Simulation summary

LAK on r2SCAN geometries run on a-InGaZnO4 (cooling rate 270 K/ps), Zn atom (bonded to 4 O; 1.61 Å from the defect) at an O vacancy (charge +2; the missing O was bonded to 1 In, 1 Ga and 2 Zn; nearest metals Zn at 1.6 Å, In at 2.3 Å, Zn at 2.3 Å, Ga at 2.7 Å and In at 3.4 Å) (remark: such values missed their lab check; a learned potential made the glass) finished: C_Q (e²qQ/h) of ⁶⁷Zn = 20.6 MHz